{"formula": "Cu occupying Si sites at the (211) twin boundary of C11b WSi₂", "case": "substituting for Si 2.0 Å from the boundary plane, one solute atom per 0.85 nm²", "xc": "r²SCAN", "remark": "not checked against measurements", "impurity segregation energy with respect to a substitutional lattice site in bulk WSi₂ (negative if bound) [eV]": -0.42}